Computed values

crystal	case	functional	remark	isotropic ¹³⁹La hyperfine coupling a [MHz]	axial ¹³⁹La hyperfine coupling b (A∥ = a + 2b) [MHz]
A-type lanthanum sesquioxide	N(O)–Sr(La), charge +3, spin 1/2, on the O site with 4 La at a mean 2.39 Å, about C1 symmetry, nucleus: La with 6 O at 2.36 to 2.60 Å and 1 N at 2.68 Å, 2.68 Å from the atom with the most spin, mean of 2 alike	PBEsol on HSE06 geometries	the isotropic part lacks core polarization	-10.2	1.29